Calculated properties

GGA-PBE run on zinc-blende GaP (space group F-43m) finished: static dielectric constant = 13.0; vs lab value: static permittivity 11.1 (zincblende, 300 K)
GGA-PBE run on alpha-quartz SiO2 (space group P3221), +2.4% biaxial strain in the (0001) plane finished: static dielectric constant = 4.5; vs lab value: unstrained SiO2 (quartz, P3121): static permittivity 4.5 (at 1.8 GHz)
GGA-PBEsol run on cubic perovskite rubidium zinc fluoride (space group Pm3̄m, #221), under biaxial strain of +2% in the (110) plane, other dimensions fixed finished: static dielectric constant = 9.5